Calculated properties

Crystal  Symmetry  System  Method  Result
ordered NbAs0.5P0.5  Imm2, no. 44  -2.25% biaxial strain in the (001) plane  PET-OMAD-S (machine-learned potential)  E_strain 15.18 meV per atom; average of the two in-plane principal stresses (tension taken as positive) -6.642 GPa
RhCo  Cmmm, no. 65  -  PET-OMat-S (machine-learned potential)  mean atomic volume 13.1 Å³/atom
La2Cr2SiO9  C2/m, no. 12  -  r²SCAN  net magnetic moment μ 0.29 μ_B/atom
GeHf2O6  C222, no. 21  -  MACE-MPA-0 (machine-learned potential)  mean atomic volume 22.2 Å³/atom
Rb2VNbO6  Fm-3m, no. 225  -  GGA-PBEsol  calculated direct band gap 0.582 eV
Co2NiSi6  P-3m1  -1.5% biaxial strain in the (0001) plane  GGA-PBEsol  a-axis lattice constant 3.717 angstrom; cell parameter along the c axis 9.300 angstrom; density 5.149 g/cm3; average nearest-neighbour interatomic distance 2.277 angstrom; shortest Si–neighbor distance in the first coordination shell 2.267 angstrom; longest Si–neighbour distance in the first coordination sphere 2.644 angstrom
SnPtS4  P-3m1  -  PBE+D3(BJ)  mean atomic volume 20.1 Å³/atom
Lu4Co3Ga16  P4/mmm, no. 123  -  GGA-PBE  ΔEf -0.47 eV atom⁻¹
Sr2SbCl  P3m1  -  GGA-PBE  lowest zone-center optical phonon frequency (negative if imaginary) 68.24 cm⁻¹
MgZnS2  R3m  -  GLLB-SC  calculated band gap Eg 4.25 eV
iron(II) disulfide  Pnnm, no. 58  on the lattice of FeSe2  r²SCAN  mean bond length between the S site and its 4 nearest neighbours 2.384 angstrom
lithium arsenide  Pm-3m, no. 221  -  GGA-PBE  incompressibility 36 GPa